Calculated properties

crystal & functional & remark & result \\
\hline
Ir(111) with 25% of its top-layer atoms replaced by Co & PBEsol & the added element's arrangement is assumed & d-band center of surface-layer Co relative to the Fermi level -1.36 eV; d-band center of surface-layer Ir relative to the Fermi level -2.11 eV \\
cobalt (10$\bar{1}$0) surface & RPBE & - & d-band center of surface-layer Co relative to the Fermi level -1.37 eV \\